Computed values

r2SCAN + spin-orbit coupling predicts that electrons as charge carriers in Cu2Ga2Te3Se (C2, no. 5) (remark: The undoped crystal's own electrons and holes change the coefficient by 10 μV/K or more up to 10¹⁸ per cm³ at 900 K, and the second set's often at heavier doping and lower temperature too. Those values hang on the gap, and on giving electrons and holes the same relaxation time. r2SCAN usually makes a gap too narrow. HSE06 gives these bands a gap of 1.19 eV) has a Seebeck coefficient at 900 K (doping 1e+18 per cm³) of -361 μV/K, a Seebeck coefficient at 900 K (doping 1e+19 per cm³) of -313 μV/K and a Seebeck coefficient at 900 K (doping 1e+20 per cm³) of -181 μV/K.
r2SCAN + spin-orbit coupling predicts that hole-type charge carriers in K2Mg5Sn3 (I4/mmm, no. 139) (remark: The undoped crystal's own electrons and holes change the coefficient by 10 μV/K or more up to 10²¹ per cm³ at 300 K, up to 10²¹ at 600 K and up to 10²¹ at 900 K, and the second set's often at heavier doping and lower temperature too. Those values, of which some even have their sign reversed, hang on the overlap, and on giving electrons and holes the same relaxation time. r2SCAN can close a real gap. HSE06 gives these bands no gap) has a Seebeck coefficient at 900 K (doping 1e+18 per cm³) of -46 μV/K, a Seebeck coefficient at 900 K (doping 1e+19 per cm³) of -45 μV/K, a Seebeck coefficient at 900 K (doping 1e+20 per cm³) of -38 μV/K and a Seebeck coefficient at 900 K (doping 1e+21 per cm³) of 32 μV/K.
r2SCAN + spin-orbit coupling predicts that hole-type charge carriers in cubic antiperovskite Sr3PbO (remark: The undoped crystal's own electrons and holes change the coefficient by 10 μV/K or more up to 10¹⁹ per cm³ at 300 K, up to 10¹⁹ at 600 K and up to 10²⁰ at 900 K, and the second set's often at heavier doping and lower temperature too. Those values hang on the gap, and on giving electrons and holes the same relaxation time. r2SCAN usually makes a gap too narrow. HSE06 gives these bands a gap of 0.02 eV) has a Seebeck coefficient at 900 K (doping 1e+18 per cm³) of 34 μV/K, a Seebeck coefficient at 900 K (doping 1e+19 per cm³) of 56 μV/K and a Seebeck coefficient at 900 K (doping 1e+20 per cm³) of 104 μV/K.
HSE06 + spin-orbit coupling gives holes in BeSiP2 (I-42d) a Seebeck coefficient at 900 K (doping 1e+18 per cm³) of 692 μV/K, a Seebeck coefficient at 900 K (doping 1e+19 per cm³) of 494 μV/K, a Seebeck coefficient at 900 K (doping 1e+20 per cm³) of 298 μV/K and a Seebeck coefficient at 900 K (doping 1e+21 per cm³) of 123 μV/K.
HSE06 + spin-orbit coupling predicts that electrons as charge carriers in Hg2P2O7·2H2O (P-1, no. 2) has a Seebeck coefficient at 900 K (doping 1e+18 per cm³) of -551 μV/K, a Seebeck coefficient at 900 K (doping 1e+19 per cm³) of -354 μV/K and a Seebeck coefficient at 900 K (doping 1e+20 per cm³) of -170 μV/K.
r2SCAN + spin-orbit coupling gives holes in InAlSb2 (I-42d) (remark: The undoped crystal's own electrons and holes change the coefficient by 10 μV/K or more up to 10¹⁸ per cm³ at 900 K, and the second set's often at heavier doping and lower temperature too. Those values hang on the gap, and on giving electrons and holes the same relaxation time. r2SCAN usually makes a gap too narrow. HSE06 gives these bands a gap of 1.15 eV) a Seebeck coefficient at 900 K (doping 1e+18 per cm³) of 528 μV/K, a Seebeck coefficient at 900 K (doping 1e+19 per cm³) of 384 μV/K, a Seebeck coefficient at 900 K (doping 1e+20 per cm³) of 201 μV/K and a Seebeck coefficient at 900 K (doping 1e+21 per cm³) of 82 μV/K.
HSE06 + spin-orbit coupling gives electrons in LaSeF (P-6m2) a Seebeck coefficient at 900 K (doping 1e+18 per cm³) of -505 μV/K, a Seebeck coefficient at 900 K (doping 1e+19 per cm³) of -310 μV/K and a Seebeck coefficient at 900 K (doping 1e+20 per cm³) of -135 μV/K.
HSE06 + spin-orbit coupling predicts that electrons as charge carriers in Ag2SnF6 (P4_2/mnm, no. 136) has a Seebeck coefficient at 900 K (doping 1e+18 per cm³) of -552 μV/K, a Seebeck coefficient at 900 K (doping 1e+19 per cm³) of -355 μV/K and a Seebeck coefficient at 900 K (doping 1e+20 per cm³) of -171 μV/K.
r2SCAN + spin-orbit coupling predicts that hole-type charge carriers in BaSrMgWO6 (F-43m, no. 216) has a Seebeck coefficient at 900 K (doping 1e+18 per cm³) of 851 μV/K, a Seebeck coefficient at 900 K (doping 1e+19 per cm³) of 653 μV/K, a Seebeck coefficient at 900 K (doping 1e+20 per cm³) of 455 μV/K and a Seebeck coefficient at 900 K (doping 1e+21 per cm³) of 256 μV/K.
HSE06 + spin-orbit coupling predicts that electrons as charge carriers in Ba2Si5N8 (Pmn2_1, no. 31) has a Seebeck coefficient at 900 K (doping 1e+18 per cm³) of -704 μV/K, a Seebeck coefficient at 900 K (doping 1e+19 per cm³) of -506 μV/K, a Seebeck coefficient at 900 K (doping 1e+20 per cm³) of -308 μV/K and a Seebeck coefficient at 900 K (doping 1e+21 per cm³) of -123 μV/K.
HSE06 + spin-orbit coupling gives holes in Na2W4O13 (C2/m) a Seebeck coefficient at 900 K (doping 1e+18 per cm³) of 784 μV/K, a Seebeck coefficient at 900 K (doping 1e+19 per cm³) of 586 μV/K, a Seebeck coefficient at 900 K (doping 1e+20 per cm³) of 388 μV/K and a Seebeck coefficient at 900 K (doping 1e+21 per cm³) of 190 μV/K.
r2SCAN + spin-orbit coupling predicts that hole-type charge carriers in Na2P2S6 (P2_1/m, no. 11) has a Seebeck coefficient at 900 K (doping 1e+18 per cm³) of 805 μV/K, a Seebeck coefficient at 900 K (doping 1e+19 per cm³) of 607 μV/K, a Seebeck coefficient at 900 K (doping 1e+20 per cm³) of 408 μV/K and a Seebeck coefficient at 900 K (doping 1e+21 per cm³) of 210 μV/K.
r2SCAN + spin-orbit coupling predicts that holes in SnSiF6 (Fm-3m) has a Seebeck coefficient at 900 K (doping 1e+18 per cm³) of 832 μV/K, a Seebeck coefficient at 900 K (doping 1e+19 per cm³) of 633 μV/K, a Seebeck coefficient at 900 K (doping 1e+20 per cm³) of 435 μV/K and a Seebeck coefficient at 900 K (doping 1e+21 per cm³) of 233 μV/K.
HSE06 + spin-orbit coupling gives holes in Sr2Mg(BO3)2 (C2/m) a Seebeck coefficient at 900 K (doping 1e+18 per cm³) of 774 μV/K, a Seebeck coefficient at 900 K (doping 1e+19 per cm³) of 576 μV/K, a Seebeck coefficient at 900 K (doping 1e+20 per cm³) of 378 μV/K and a Seebeck coefficient at 900 K (doping 1e+21 per cm³) of 185 μV/K.
r2SCAN + spin-orbit coupling gives hole-type charge carriers in Ag2CdSiTe3S (Cm, no. 8) (remark: The undoped crystal's own electrons and holes change the coefficient by 10 μV/K or more up to 10¹⁹ per cm³ at 900 K, and the second set's often at heavier doping and lower temperature too. Those values hang on the gap, and on giving electrons and holes the same relaxation time. r2SCAN usually makes a gap too narrow. HSE06 gives these bands a gap of 1.13 eV) a Seebeck coefficient at 900 K (doping 1e+18 per cm³) of 202 μV/K, a Seebeck coefficient at 900 K (doping 1e+19 per cm³) of 468 μV/K, a Seebeck coefficient at 900 K (doping 1e+20 per cm³) of 286 μV/K and a Seebeck coefficient at 900 K (doping 1e+21 per cm³) of 122 μV/K.
r2SCAN + spin-orbit coupling gives electrons in TbO(OH) (P21/m) a Seebeck coefficient at 900 K (doping 1e+18 per cm³) of -548 μV/K, a Seebeck coefficient at 900 K (doping 1e+19 per cm³) of -352 μV/K, a Seebeck coefficient at 900 K (doping 1e+20 per cm³) of -174 μV/K and a Seebeck coefficient at 900 K (doping 1e+21 per cm³) of -101 μV/K.